First-principles data

r2SCAN predicts that Sr2Al2O5 (space group #123) has an electron effective mass m* of 0.49 m_e.
r2SCAN+rVV10 gives SiTe (space group #36) (+1.5% uniaxial strain along [001]) an electron effective mass m* of 0.23 m_e.
HSE06 gives CaMgPH (space group #166) (+2% biaxial strain in the (0001) plane) an electron effective mass m* of 0.47 m_e.
HSE06 gives Pb3O4 (space group #55) an electron effective mass m* of 0.47 m_e.
PBEsol+SOC gives ScInBr6 (space group #225) an electron effective mass m* of 0.22 m_e.
HSE06 predicts that Cs2SeS2 (space group #36) (-2% uniaxial strain along [001]) has an electron effective mass m* of 0.62 m_e.
r2SCAN+rVV10 gives GeAt2 (space group #186) an electron effective mass m* of 0.18 m_e.
N12 gives Ba2SrCaSe3S (space group #1) an electron effective mass m* of 0.42 m_e.
rev-vdW-DF2 gives N (space group #194) (+1% biaxial strain in the (0001) plane) an electron effective mass m* of 1.85 m_e.
AM05 predicts that CdMg2ZnS4 (space group P3m1) has an electron effective mass m* of 0.21 m_e.
SCAN+rVV10 gives AlN (space group #225) an electron effective mass m* of 0.40 m_e.
PBEsol predicts that K2Cu3Br5 (space group #12) has an electron effective mass m* of 0.29 m_e.
EV93 gives Li2AgF3 (space group P-3m1) (at 1.5 GPa) an electron effective mass m* of 1.18 m_e.
r2SCAN+rVV10 predicts that SiSe2 (space group #164) (+0.75% biaxial strain in the (0001) plane) has an electron effective mass m* of 0.32 m_e.
PBEsol predicts that Pb5HgS6 (space group #12) (+1.6% biaxial strain in the (001) plane) (remark: doubtful: the gap is so narrow that the bands may be inverted) has an electron effective mass m* of 0.20 m_e.
r2SCAN+D3(BJ)-ATM gives C10H8N2S2 (space group #14) (at 2 GPa) an electron effective mass m* of 1.25 m_e.